Computed values

[r2SCAN+rVV10] Cu(100) (clean surface), bis(ethylcyclopentadienyl)ruthenium adsorbed on a full inhibitor layer of butanethiol (bound by BuSH → C4H9S* + ½ H2; 5.9 per nm²), 1.01 nm² supercell (remark: crowded by its periodic images): shortest distance from the molecule's Ru to an inhibitor's H = 3.01 Å, height of the precursor's Ru above the undisturbed layer's top heavy atom = 3.3 Å, net Bader charge of the adsorbed molecule = 0.02 e